Relaxed structures from a DFT study of CH2CH2I adsorbed on Ir(111) precovered with 3.1 acac per nm²

They can include metastable forms and reference structures, such as a clean host or a free molecule. Learned potentials proposed many of the starting structures, and made any amorphous part.

A slab (C27H39IIr150O10), relaxed in rev-vdW-DF2 with the first 100 atoms held:
227
Lattice="13.643 0 0 -6.8215 11.8152 0 0 0 30" pbc="T T F"
Ir 1.364 0.788 6
Ir 4.093 0.788 6
Ir 6.821 0.788 6
Ir 9.55 0.788 6
Ir 12.279 0.788 6
Ir 0 3.151 6
Ir 2.729 3.151 6
Ir 5.457 3.151 6
Ir 8.186 3.151 6
Ir 10.914 3.151 6
Ir -1.364 5.514 6
Ir 1.364 5.514 6
Ir 4.093 5.514 6
Ir 6.822 5.514 6
Ir 9.55 5.514 6
Ir -2.729 7.877 6
Ir 0 7.877 6
Ir 2.729 7.877 6
Ir 5.457 7.877 6
Ir 8.186 7.877 6
Ir -4.093 10.24 6
Ir -1.364 10.24 6
Ir 1.364 10.24 6
Ir 4.093 10.24 6
Ir 6.822 10.24 6
Ir 0 0 8.228
Ir 2.729 0 8.228
Ir 5.457 0 8.228
Ir 8.186 0 8.228
Ir 10.914 0 8.228
Ir -1.364 2.363 8.228
Ir 1.364 2.363 8.228
Ir 4.093 2.363 8.228
Ir 6.822 2.363 8.228
Ir 9.55 2.363 8.228
Ir -2.729 4.726 8.228
Ir 0 4.726 8.228
Ir 2.729 4.726 8.228
Ir 5.457 4.726 8.228
Ir 8.186 4.726 8.228
Ir -4.093 7.089 8.228
Ir -1.364 7.089 8.228
Ir 1.364 7.089 8.228
Ir 4.093 7.089 8.228
Ir 6.821 7.089 8.228
Ir -5.457 9.452 8.228
Ir -2.729 9.452 8.228
Ir 0 9.452 8.228
Ir 2.729 9.452 8.228
Ir 5.457 9.452 8.228
Ir 0 1.575 10.456
Ir 2.729 1.575 10.456
Ir 5.457 1.575 10.456
Ir 8.186 1.575 10.456
Ir 10.914 1.575 10.456
Ir -1.364 3.938 10.456
Ir 1.364 3.938 10.456
Ir 4.093 3.938 10.456
Ir 6.822 3.938 10.456
Ir 9.55 3.938 10.456
Ir -2.729 6.301 10.456
Ir 0 6.301 10.456
Ir 2.729 6.301 10.456
Ir 5.457 6.301 10.456
Ir 8.186 6.301 10.456
Ir -4.093 8.665 10.456
Ir -1.364 8.665 10.456
Ir 1.364 8.665 10.456
Ir 4.093 8.665 10.456
Ir 6.821 8.665 10.456
Ir -5.457 11.027 10.456
Ir -2.729 11.027 10.456
Ir 0 11.027 10.456
Ir 2.729 11.027 10.456
Ir 5.457 11.027 10.456
Ir 1.364 0.788 12.684
Ir 4.093 0.788 12.684
Ir 6.821 0.788 12.684
Ir 9.55 0.788 12.684
Ir 12.279 0.788 12.684
Ir 0 3.151 12.684
Ir 2.729 3.151 12.684
Ir 5.457 3.151 12.684
Ir 8.186 3.151 12.684
Ir 10.914 3.151 12.684
Ir -1.364 5.514 12.684
Ir 1.364 5.514 12.684
Ir 4.093 5.514 12.684
Ir 6.822 5.514 12.684
Ir 9.55 5.514 12.684
Ir -2.729 7.877 12.684
Ir 0 7.877 12.684
Ir 2.729 7.877 12.684
Ir 5.457 7.877 12.684
Ir 8.186 7.877 12.684
Ir -4.093 10.24 12.684
Ir -1.364 10.24 12.684
Ir 1.364 10.24 12.684
Ir 4.093 10.24 12.684
Ir 6.822 10.24 12.684
Ir 5.471 0.006 14.903
Ir 8.181 0.007 14.908
Ir 10.923 0.009 14.938
Ir 9.547 2.348 14.915
Ir -1.351 2.354 14.908
Ir 1.368 2.368 14.887
Ir 4.113 2.371 14.91
Ir 6.825 2.367 14.933
Ir -2.728 4.736 14.896
Ir 0.016 4.728 14.89
Ir 2.723 4.709 14.927
Ir 5.46 4.712 14.919
Ir 8.177 4.73 14.886
Ir -4.089 7.096 14.92
Ir -1.373 7.108 14.92
Ir 1.368 7.098 14.888
Ir 4.095 7.084 14.895
Ir 6.816 7.089 14.928
Ir 8.182 9.445 14.942
Ir -2.728 9.459 14.933
Ir 2.719 9.452 14.888
Ir 5.46 9.455 14.91
Ir -4.087 11.799 14.908
Ir 6.818 11.801 14.932
Ir 0.003 9.451 14.955
Ir 0.025 1.576 17.048
Ir 2.735 1.608 17.021
Ir 9.54 3.928 17.018
Ir 0.023 6.306 17.046
Ir 8.174 6.293 17.041
Ir 8.191 1.608 17.119
Ir 10.928 1.593 17.139
Ir 4.064 3.926 17.131
Ir -1.378 3.959 17.078
Ir -2.715 6.282 17.094
Ir 2.71 6.306 17.051
Ir 5.398 6.291 17.145
Ir -1.357 8.658 17.127
Ir 4.064 8.652 17.051
Ir 6.811 8.658 17.118
Ir -5.448 11.016 17.101
Ir 2.739 11.009 17.058
Ir -2.75 11.057 17.052
Ir 0.041 11.055 17.14
Ir 5.426 1.568 17.21
Ir 6.83 3.982 17.217
Ir -4.079 8.636 17.179
Ir 1.389 8.652 17.202
Ir 5.442 11.011 17.194
Ir 1.297 3.938 17.25
O 0.337 1.86 19.026
O 8.026 5.959 19
O -2.634 11.496 18.99
C 5.225 0.59 19.137
C -1.035 3.815 19.134
C 7.029 5.007 19.128
O 8.279 1.421 19.219
C 0.409 3.238 19.155
O 4.049 4.08 19.24
C 5.683 5.814 19.191
O -2.9 6.19 19.196
O -5.462 11.163 19.2
C -0.271 11.58 19.184
O 11.07 1.936 19.269
C -3.898 8.389 19.306
C 1.427 8.646 19.329
O 6.532 8.723 19.264
O -1.54 8.861 19.256
C 5.775 11.009 19.326
H -1.041 4.798 19.627
H 0.144 6.889 19.585
H 2.415 8.996 19.642
H 0.663 9.355 19.646
H 1.924 6.55 19.729
C 5.672 9.572 19.668
C 7.666 0.479 19.791
C 11.648 2.912 19.809
C 4.652 5.012 19.834
H 5.898 6.73 19.761
C -3.627 6.999 19.822
C 1.13 7.298 19.848
H -4.772 8.802 19.83
C -2.644 9.02 19.835
H -0.49 10.673 19.761
C -6.517 11.393 19.83
H 4.994 11.586 19.836
H 3.95 1.927 20.238
H 8.351 3.667 20.169
H 2.229 3.201 20.3
C 7.372 4.142 20.323
C 4.893 1.387 20.385
C 1.216 3.61 20.382
H 6.63 3.358 20.477
H 1.277 4.696 20.515
H 4.283 8.143 20.495
H 5.675 2.098 20.658
C 4.703 9.13 20.727
H 3.897 9.859 20.875
H -3.403 10.521 21.113
C 8.103 0.131 21.184
H 4.767 0.684 21.23
H 7.408 4.767 21.235
C 9.666 6.638 21.237
C -2.684 9.691 21.175
H 1.491 10.866 21.248
C 11.383 3.125 21.273
H 0.738 3.188 21.287
C 4.323 5.222 21.283
H 9.474 5.563 21.3
C -6.374 11.797 21.27
H 1.373 0.556 21.405
H 3.56 6.016 21.38
H 8.993 0.706 21.469
H -2.355 4.197 21.49
H -1.694 10.065 21.46
H 13.224 0.567 21.604
H 10.486 2.581 21.598
H 8.785 7.194 21.585
H 3.903 4.31 21.727
H 5.256 9.039 21.682
H 5.207 5.554 21.845
H 7.285 0.33 21.896
H -1.39 2.767 21.851
H -3.122 6.871 21.896
H 7.323 10.887 21.895
H -3.038 8.995 21.95
I 0.89 7.397 22.16

A slab (C27H39IIr150O10), relaxed in rev-vdW-DF2 with the first 100 atoms held:
227
Lattice="13.643 0 0 -6.8215 11.8152 0 0 0 30" pbc="T T F"
Ir 1.364 0.788 6
Ir 4.093 0.788 6
Ir 6.821 0.788 6
Ir 9.55 0.788 6
Ir 12.279 0.788 6
Ir 0 3.151 6
Ir 2.729 3.151 6
Ir 5.457 3.151 6
Ir 8.186 3.151 6
Ir 10.914 3.151 6
Ir -1.364 5.514 6
Ir 1.364 5.514 6
Ir 4.093 5.514 6
Ir 6.822 5.514 6
Ir 9.55 5.514 6
Ir -2.729 7.877 6
Ir 0 7.877 6
Ir 2.729 7.877 6
Ir 5.457 7.877 6
Ir 8.186 7.877 6
Ir -4.093 10.24 6
Ir -1.364 10.24 6
Ir 1.364 10.24 6
Ir 4.093 10.24 6
Ir 6.822 10.24 6
Ir 0 0 8.228
Ir 2.729 0 8.228
Ir 5.457 0 8.228
Ir 8.186 0 8.228
Ir 10.914 0 8.228
Ir -1.364 2.363 8.228
Ir 1.364 2.363 8.228
Ir 4.093 2.363 8.228
Ir 6.822 2.363 8.228
Ir 9.55 2.363 8.228
Ir -2.729 4.726 8.228
Ir 0 4.726 8.228
Ir 2.729 4.726 8.228
Ir 5.457 4.726 8.228
Ir 8.186 4.726 8.228
Ir -4.093 7.089 8.228
Ir -1.364 7.089 8.228
Ir 1.364 7.089 8.228
Ir 4.093 7.089 8.228
Ir 6.821 7.089 8.228
Ir -5.457 9.452 8.228
Ir -2.729 9.452 8.228
Ir 0 9.452 8.228
Ir 2.729 9.452 8.228
Ir 5.457 9.452 8.228
Ir 0 1.575 10.456
Ir 2.729 1.575 10.456
Ir 5.457 1.575 10.456
Ir 8.186 1.575 10.456
Ir 10.914 1.575 10.456
Ir -1.364 3.938 10.456
Ir 1.364 3.938 10.456
Ir 4.093 3.938 10.456
Ir 6.822 3.938 10.456
Ir 9.55 3.938 10.456
Ir -2.729 6.301 10.456
Ir 0 6.301 10.456
Ir 2.729 6.301 10.456
Ir 5.457 6.301 10.456
Ir 8.186 6.301 10.456
Ir -4.093 8.665 10.456
Ir -1.364 8.665 10.456
Ir 1.364 8.665 10.456
Ir 4.093 8.665 10.456
Ir 6.821 8.665 10.456
Ir -5.457 11.027 10.456
Ir -2.729 11.027 10.456
Ir 0 11.027 10.456
Ir 2.729 11.027 10.456
Ir 5.457 11.027 10.456
Ir 1.364 0.788 12.684
Ir 4.093 0.788 12.684
Ir 6.821 0.788 12.684
Ir 9.55 0.788 12.684
Ir 12.279 0.788 12.684
Ir 0 3.151 12.684
Ir 2.729 3.151 12.684
Ir 5.457 3.151 12.684
Ir 8.186 3.151 12.684
Ir 10.914 3.151 12.684
Ir -1.364 5.514 12.684
Ir 1.364 5.514 12.684
Ir 4.093 5.514 12.684
Ir 6.822 5.514 12.684
Ir 9.55 5.514 12.684
Ir -2.729 7.877 12.684
Ir 0 7.877 12.684
Ir 2.729 7.877 12.684
Ir 5.457 7.877 12.684
Ir 8.186 7.877 12.684
Ir -4.093 10.24 12.684
Ir -1.364 10.24 12.684
Ir 1.364 10.24 12.684
Ir 4.093 10.24 12.684
Ir 6.822 10.24 12.684
Ir 0.008 0.006 14.889
Ir 10.91 0.013 14.928
Ir -1.358 2.362 14.89
Ir 1.36 2.372 14.891
Ir 4.113 2.362 14.91
Ir 6.824 2.357 14.93
Ir 9.548 2.351 14.918
Ir -2.721 4.739 14.908
Ir -0.004 4.718 14.907
Ir 2.729 4.711 14.93
Ir 5.46 4.705 14.909
Ir 8.175 4.734 14.896
Ir -1.378 7.107 14.916
Ir 1.363 7.097 14.89
Ir 4.103 7.106 14.894
Ir 6.82 7.104 14.932
Ir 9.542 7.098 14.932
Ir 8.181 9.44 14.918
Ir -2.731 9.45 14.935
Ir 5.457 9.458 14.901
Ir -4.082 11.805 14.883
Ir -1.348 11.814 14.903
Ir 1.376 11.803 14.946
Ir 0.008 9.45 14.958
Ir 2.729 9.448 14.953
Ir 2.706 1.57 17.026
Ir 9.541 3.945 17.025
Ir 2.72 6.307 17.029
Ir -5.461 11.032 17.044
Ir -2.774 11.048 17.046
Ir 0.045 1.579 17.145
Ir 8.179 1.607 17.118
Ir 10.896 1.601 17.08
Ir 4.093 3.906 17.119
Ir 1.348 3.97 17.115
Ir -2.72 6.288 17.105
Ir -0.009 6.285 17.052
Ir 5.421 6.256 17.1
Ir 8.161 6.316 17.065
Ir 4.093 8.599 17.105
Ir -1.36 8.664 17.12
Ir 2.745 11.016 17.135
Ir 0.022 11.054 17.141
Ir 5.479 11.057 17.057
Ir 5.399 1.545 17.21
Ir -1.393 3.91 17.203
Ir 6.844 3.968 17.214
Ir 1.359 8.611 17.206
Ir -4.114 8.669 17.206
Ir 6.784 8.732 17.243
O 11.063 2.01 19.045
O 8.027 5.92 19.022
O -2.67 11.429 19.008
C 5.167 0.555 19.138
C -1.546 2.928 19.138
C 7.008 4.983 19.138
C 5.686 5.795 19.149
O 4.56 8.556 19.093
C 5.512 10.738 19.097
O 8.208 1.496 19.217
C -0.223 2.094 19.181
O 1.383 3.856 19.231
O 4.017 4.093 19.224
O -2.907 6.286 19.184
O -1.453 8.889 19.23
C 5.775 9.209 19.174
C -0.289 11.605 19.176
C -3.821 8.511 19.329
C 1.442 8.481 19.341
O 3.115 11.06 19.252
H -0.076 6.886 19.509
H 2.483 8.647 19.644
H 6.357 11.248 19.58
H 1.638 6.32 19.704
H 5.851 6.728 19.688
H 0.811 9.299 19.699
C 7.56 0.607 19.82
H -0.428 1.203 19.792
C 0.854 2.86 19.792
C 4.57 5.091 19.757
C -3.576 7.115 19.842
C 0.946 7.164 19.808
C -2.534 9.097 19.836
H -0.439 10.685 19.756
C 4.246 11.071 19.793
H -4.646 8.962 19.889
H 3.83 1.916 20.101
C 4.779 1.415 20.322
H 8.279 3.655 20.268
C -1.791 3.815 20.344
H 10.858 4.264 20.261
H 7.121 7.876 20.292
C 7.309 4.158 20.373
H -1.048 4.62 20.44
C 6.567 8.816 20.421
H 5.521 2.179 20.559
H 6.543 3.404 20.559
H 7.286 9.609 20.674
H 3.83 6.618 21.023
C 4.083 5.546 21.096
H 4.64 0.775 21.213
H 1.628 1.462 21.196
C 1.296 2.514 21.182
C -2.494 9.683 21.218
C 7.803 0.447 21.291
H -1.765 3.192 21.26
H 7.34 4.832 21.251
H 9.373 5.713 21.288
C -3.892 6.74 21.263
H 5.869 8.701 21.272
C 4.293 11.356 21.27
H 10.84 0.596 21.423
H 3.204 4.986 21.428
H -1.549 10.209 21.395
H -3.342 10.369 21.351
H 2.113 3.162 21.517
H 1.307 11.229 21.488
H 8.562 1.156 21.641
H 9.02 7.42 21.717
H 5.293 11.183 21.684
H 6.865 0.597 21.848
H 4.892 5.466 21.841
H 3.561 10.727 21.798
H 0.445 2.596 21.878
H -2.959 6.762 21.854
H -2.573 8.883 21.97
I 0.634 7.196 22.099

A slab (C27H39IIr150O10), relaxed in rev-vdW-DF2 with the first 100 atoms held:
227
Lattice="13.643 0 0 -6.8215 11.8152 0 0 0 30" pbc="T T F"
Ir 1.364 0.788 6
Ir 4.093 0.788 6
Ir 6.821 0.788 6
Ir 9.55 0.788 6
Ir 12.279 0.788 6
Ir 0 3.151 6
Ir 2.729 3.151 6
Ir 5.457 3.151 6
Ir 8.186 3.151 6
Ir 10.914 3.151 6
Ir -1.364 5.514 6
Ir 1.364 5.514 6
Ir 4.093 5.514 6
Ir 6.822 5.514 6
Ir 9.55 5.514 6
Ir -2.729 7.877 6
Ir 0 7.877 6
Ir 2.729 7.877 6
Ir 5.457 7.877 6
Ir 8.186 7.877 6
Ir -4.093 10.24 6
Ir -1.364 10.24 6
Ir 1.364 10.24 6
Ir 4.093 10.24 6
Ir 6.822 10.24 6
Ir 0 0 8.228
Ir 2.729 0 8.228
Ir 5.457 0 8.228
Ir 8.186 0 8.228
Ir 10.914 0 8.228
Ir -1.364 2.363 8.228
Ir 1.364 2.363 8.228
Ir 4.093 2.363 8.228
Ir 6.822 2.363 8.228
Ir 9.55 2.363 8.228
Ir -2.729 4.726 8.228
Ir 0 4.726 8.228
Ir 2.729 4.726 8.228
Ir 5.457 4.726 8.228
Ir 8.186 4.726 8.228
Ir -4.093 7.089 8.228
Ir -1.364 7.089 8.228
Ir 1.364 7.089 8.228
Ir 4.093 7.089 8.228
Ir 6.821 7.089 8.228
Ir -5.457 9.452 8.228
Ir -2.729 9.452 8.228
Ir 0 9.452 8.228
Ir 2.729 9.452 8.228
Ir 5.457 9.452 8.228
Ir 0 1.575 10.456
Ir 2.729 1.575 10.456
Ir 5.457 1.575 10.456
Ir 8.186 1.575 10.456
Ir 10.914 1.575 10.456
Ir -1.364 3.938 10.456
Ir 1.364 3.938 10.456
Ir 4.093 3.938 10.456
Ir 6.822 3.938 10.456
Ir 9.55 3.938 10.456
Ir -2.729 6.301 10.456
Ir 0 6.301 10.456
Ir 2.729 6.301 10.456
Ir 5.457 6.301 10.456
Ir 8.186 6.301 10.456
Ir -4.093 8.665 10.456
Ir -1.364 8.665 10.456
Ir 1.364 8.665 10.456
Ir 4.093 8.665 10.456
Ir 6.821 8.665 10.456
Ir -5.457 11.027 10.456
Ir -2.729 11.027 10.456
Ir 0 11.027 10.456
Ir 2.729 11.027 10.456
Ir 5.457 11.027 10.456
Ir 1.364 0.788 12.684
Ir 4.093 0.788 12.684
Ir 6.821 0.788 12.684
Ir 9.55 0.788 12.684
Ir 12.279 0.788 12.684
Ir 0 3.151 12.684
Ir 2.729 3.151 12.684
Ir 5.457 3.151 12.684
Ir 8.186 3.151 12.684
Ir 10.914 3.151 12.684
Ir -1.364 5.514 12.684
Ir 1.364 5.514 12.684
Ir 4.093 5.514 12.684
Ir 6.822 5.514 12.684
Ir 9.55 5.514 12.684
Ir -2.729 7.877 12.684
Ir 0 7.877 12.684
Ir 2.729 7.877 12.684
Ir 5.457 7.877 12.684
Ir 8.186 7.877 12.684
Ir -4.093 10.24 12.684
Ir -1.364 10.24 12.684
Ir 1.364 10.24 12.684
Ir 4.093 10.24 12.684
Ir 6.822 10.24 12.684
Ir 5.469 0.007 14.906
Ir 8.185 0.01 14.911
Ir 10.915 0.012 14.924
Ir 9.551 2.345 14.917
Ir 1.353 2.364 14.914
Ir 4.113 2.368 14.909
Ir 6.829 2.364 14.94
Ir 12.272 2.361 14.883
Ir -2.73 4.736 14.898
Ir 0.004 4.734 14.896
Ir 2.72 4.709 14.936
Ir 5.465 4.71 14.919
Ir 8.182 4.726 14.899
Ir -4.089 7.096 14.927
Ir -1.374 7.113 14.913
Ir 1.366 7.105 14.886
Ir 4.099 7.084 14.881
Ir 6.825 7.09 14.932
Ir 5.464 9.447 14.906
Ir -2.728 9.459 14.935
Ir 2.719 9.455 14.89
Ir -4.093 11.797 14.907
Ir 6.807 11.803 14.907
Ir -5.453 9.457 14.958
Ir 0.005 9.457 14.956
Ir 2.728 1.596 17.023
Ir 9.562 3.911 17.032
Ir 0.02 6.323 17.04
Ir 2.719 6.329 17.041
Ir 4.071 8.647 17.038
Ir -2.764 11.051 17.048
Ir 0.018 1.556 17.053
Ir 8.216 1.599 17.13
Ir -1.36 3.949 17.083
Ir 4.086 3.925 17.123
Ir 1.345 3.953 17.13
Ir -2.708 6.285 17.095
Ir 5.396 6.288 17.147
Ir 8.178 6.284 17.05
Ir -1.353 8.664 17.128
Ir 6.818 8.654 17.119
Ir -5.476 11.037 17.119
Ir 2.734 11.026 17.064
Ir 5.415 10.977 17.139
Ir 0.035 11.062 17.147
Ir 5.418 1.562 17.209
Ir 6.838 3.977 17.22
Ir -4.078 8.639 17.189
Ir 1.395 8.656 17.212
Ir 10.983 1.606 17.267
O 8.009 5.954 19.009
O -2.673 11.481 18.986
C 5.173 0.588 19.134
C -1.343 3.529 19.12
C 7.008 5 19.136
O -0.37 1.387 19.168
O 8.225 1.444 19.247
C 11.917 2.029 19.172
O 1.057 3.958 19.239
O 3.989 4.089 19.215
C 5.661 5.799 19.198
O -2.879 6.203 19.195
O 6.644 8.676 19.243
C 5.609 10.845 19.245
O -5.659 11.392 19.159
C -0.307 11.593 19.18
C -3.879 8.4 19.319
C 1.53 8.688 19.339
O -1.518 8.873 19.266
H -2.138 4.111 19.612
H 2.562 8.955 19.606
H 0.103 7.072 19.726
H 0.857 9.48 19.67
H 4.699 11.225 19.718
C 6.813 11.724 19.689
C 7.577 0.534 19.827
C -0.05 3.83 19.811
C 4.593 5.016 19.813
H 1.845 6.558 19.805
H 5.865 6.707 19.782
C -3.606 7.007 19.828
H -4.746 8.821 19.846
C -2.623 9.035 19.843
C 5.854 9.495 19.783
H -0.514 10.679 19.753
C 1.135 7.387 19.921
H 3.844 1.913 20.177
H 8.333 3.695 20.212
H 10.184 2.417 20.313
C 7.347 4.157 20.349
H 10.639 0.727 20.422
C 4.806 1.414 20.353
C 11.047 1.742 20.382
H 6.616 3.366 20.517
H 5.556 2.168 20.599
H 4.213 8.642 20.831
C 5.204 9.069 21.069
H -3.404 10.529 21.116
C 0.18 0.089 21.195
H 4.697 0.742 21.224
H 7.372 4.803 21.247
C 4.208 5.254 21.242
C 9.691 6.624 21.238
C -2.673 9.709 21.181
C 7.902 0.263 21.269
H 11.572 1.952 21.331
C -0.062 4.036 21.295
H 9.58 5.536 21.301
H 3.656 6.207 21.325
H 1.605 11.108 21.339
H 0.936 0.87 21.36
H -0.736 4.873 21.543
H -1.687 10.095 21.467
H 3.559 4.448 21.607
H 8.769 7.118 21.57
H 5.795 8.288 21.566
H -6.261 10.963 21.617
H 12.894 0.358 21.712
H 8.535 1.052 21.692
H 0.943 4.263 21.672
H 5.032 9.915 21.747
H -0.46 3.143 21.8
H 6.98 0.156 21.86
H 5.101 5.348 21.878
H -3.129 6.92 21.912
H -3.019 9.011 21.957
I 1.054 7.647 22.233

A slab (C27H39IIr150O10), relaxed in rev-vdW-DF2 with the first 100 atoms held:
227
Lattice="13.643 0 0 -6.8215 11.8152 0 0 0 30" pbc="T T F"
Ir 1.364 0.788 6
Ir 4.093 0.788 6
Ir 6.821 0.788 6
Ir 9.55 0.788 6
Ir 12.279 0.788 6
Ir 0 3.151 6
Ir 2.729 3.151 6
Ir 5.457 3.151 6
Ir 8.186 3.151 6
Ir 10.914 3.151 6
Ir -1.364 5.514 6
Ir 1.364 5.514 6
Ir 4.093 5.514 6
Ir 6.822 5.514 6
Ir 9.55 5.514 6
Ir -2.729 7.877 6
Ir 0 7.877 6
Ir 2.729 7.877 6
Ir 5.457 7.877 6
Ir 8.186 7.877 6
Ir -4.093 10.24 6
Ir -1.364 10.24 6
Ir 1.364 10.24 6
Ir 4.093 10.24 6
Ir 6.822 10.24 6
Ir 0 0 8.228
Ir 2.729 0 8.228
Ir 5.457 0 8.228
Ir 8.186 0 8.228
Ir 10.914 0 8.228
Ir -1.364 2.363 8.228
Ir 1.364 2.363 8.228
Ir 4.093 2.363 8.228
Ir 6.822 2.363 8.228
Ir 9.55 2.363 8.228
Ir -2.729 4.726 8.228
Ir 0 4.726 8.228
Ir 2.729 4.726 8.228
Ir 5.457 4.726 8.228
Ir 8.186 4.726 8.228
Ir -4.093 7.089 8.228
Ir -1.364 7.089 8.228
Ir 1.364 7.089 8.228
Ir 4.093 7.089 8.228
Ir 6.821 7.089 8.228
Ir -5.457 9.452 8.228
Ir -2.729 9.452 8.228
Ir 0 9.452 8.228
Ir 2.729 9.452 8.228
Ir 5.457 9.452 8.228
Ir 0 1.575 10.456
Ir 2.729 1.575 10.456
Ir 5.457 1.575 10.456
Ir 8.186 1.575 10.456
Ir 10.914 1.575 10.456
Ir -1.364 3.938 10.456
Ir 1.364 3.938 10.456
Ir 4.093 3.938 10.456
Ir 6.822 3.938 10.456
Ir 9.55 3.938 10.456
Ir -2.729 6.301 10.456
Ir 0 6.301 10.456
Ir 2.729 6.301 10.456
Ir 5.457 6.301 10.456
Ir 8.186 6.301 10.456
Ir -4.093 8.665 10.456
Ir -1.364 8.665 10.456
Ir 1.364 8.665 10.456
Ir 4.093 8.665 10.456
Ir 6.821 8.665 10.456
Ir -5.457 11.027 10.456
Ir -2.729 11.027 10.456
Ir 0 11.027 10.456
Ir 2.729 11.027 10.456
Ir 5.457 11.027 10.456
Ir 1.364 0.788 12.684
Ir 4.093 0.788 12.684
Ir 6.821 0.788 12.684
Ir 9.55 0.788 12.684
Ir 12.279 0.788 12.684
Ir 0 3.151 12.684
Ir 2.729 3.151 12.684
Ir 5.457 3.151 12.684
Ir 8.186 3.151 12.684
Ir 10.914 3.151 12.684
Ir -1.364 5.514 12.684
Ir 1.364 5.514 12.684
Ir 4.093 5.514 12.684
Ir 6.822 5.514 12.684
Ir 9.55 5.514 12.684
Ir -2.729 7.877 12.684
Ir 0 7.877 12.684
Ir 2.729 7.877 12.684
Ir 5.457 7.877 12.684
Ir 8.186 7.877 12.684
Ir -4.093 10.24 12.684
Ir -1.364 10.24 12.684
Ir 1.364 10.24 12.684
Ir 4.093 10.24 12.684
Ir 6.822 10.24 12.684
Ir 2.717 0 14.941
Ir 5.453 0.013 14.899
Ir 8.187 0.008 14.861
Ir 10.931 0.001 14.905
Ir 1.37 2.341 14.934
Ir -1.359 2.353 14.894
Ir 4.095 2.367 14.943
Ir 6.823 2.376 14.913
Ir 9.567 2.365 14.883
Ir -2.726 4.739 14.902
Ir -0.007 4.718 14.935
Ir 2.707 4.701 14.945
Ir 5.46 4.725 14.905
Ir 8.181 4.745 14.902
Ir -4.096 7.098 14.949
Ir -1.362 7.096 14.926
Ir 1.35 7.091 14.918
Ir 4.096 7.074 14.875
Ir 6.812 7.08 14.934
Ir 2.723 9.447 14.896
Ir -2.739 9.458 14.933
Ir 0 9.451 14.922
Ir 5.454 9.45 14.896
Ir 8.168 9.45 14.905
Ir 6.815 11.793 14.923
Ir 9.535 3.934 17.033
Ir 2.729 6.325 17.042
Ir 4.076 8.626 17.039
Ir 0.051 11.058 17.05
Ir -0.008 1.547 17.102
Ir 2.733 1.557 17.136
Ir 5.503 1.577 17.131
Ir 8.22 1.568 17.059
Ir 1.342 3.92 17.14
Ir 6.866 3.939 17.137
Ir -1.423 3.961 17.056
Ir 4.068 3.962 17.088
Ir 0.019 6.317 17.116
Ir 8.182 6.317 17.109
Ir -4.101 8.691 17.074
Ir -1.351 8.676 17.096
Ir 6.747 8.66 17.126
Ir -2.716 11.042 17.088
Ir 5.417 11.021 17.109
Ir 2.72 11.06 17.053
Ir 10.919 1.596 17.198
Ir -2.717 6.311 17.177
Ir 5.405 6.274 17.247
Ir 1.399 8.716 17.197
Ir -5.476 10.983 17.21
O -1.936 3.651 19.014
O -4.337 9.061 19.029
C -0.46 1.776 19.132
C 11.71 2.263 19.115
O 4.283 4.326 19.065
C -5.374 9.966 19.141
C 5.376 1.445 19.241
C 6.656 4.432 19.179
C 5.32 5.248 19.161
O -0.079 6.073 19.208
O 8.247 6.207 19.217
O -1.574 8.672 19.168
C 6.955 9.1 19.18
O 5.276 10.792 19.216
O -2.383 11.059 19.193
O 2.994 1.777 19.255
O 1.082 3.66 19.26
C -2.458 6.456 19.311
C 1.407 8.911 19.316
C 5.363 0.004 19.606
H 0.374 8.748 19.627
H 1.716 9.933 19.577
H -0.429 0.816 19.66
H 6.243 1.897 19.732
H 2.1 6.863 19.689
C 4.101 1.965 19.815
C 0.45 2.734 19.816
H 6.479 3.545 19.799
C 7.735 5.196 19.776
C -1.151 5.925 19.837
C -2.276 7.86 19.811
H 3.381 8.154 19.796
H 7.203 8.197 19.757
C 5.877 9.851 19.809
H -3.277 5.977 19.857
C 2.317 7.916 19.901
H 9.789 2.14 20.076
C 10.816 1.782 20.247
H 10.8 0.686 20.29
H -4.271 11.447 20.266
C 5.125 6.071 20.422
C -5.178 10.846 20.366
H 4.111 6.469 20.465
H 5.849 6.893 20.491
H -6.034 11.514 20.514
H 0.443 11.792 20.603
C -0.565 11.367 20.724
H -0.508 10.277 20.78
H 8.976 4.013 21.029
C 8.251 4.839 21.141
H 11.17 2.174 21.223
C 4.085 2.447 21.241
C -1.076 5.405 21.242
C -2.683 8.283 21.194
H -2.953 9.344 21.163
C 5.508 9.631 21.245
C 0.631 2.563 21.298
H 3.407 3.304 21.334
H -1.7 4.505 21.32
H 5.252 5.42 21.308
H 4.744 8.84 21.329
H -5.089 10.206 21.265
H 1.189 1.628 21.462
H -0.037 5.188 21.508
H 5.089 2.736 21.577
H 8.768 5.692 21.601
H -3.526 7.687 21.565
H 1.193 3.397 21.735
H 5.072 10.545 21.673
H -0.97 11.752 21.679
H -0.341 2.45 21.8
H 7.444 4.485 21.797
H 6.377 9.306 21.835
H 3.721 1.634 21.895
H -1.827 8.169 21.882
H -1.472 6.141 21.955
I 2.03 7.906 22.208
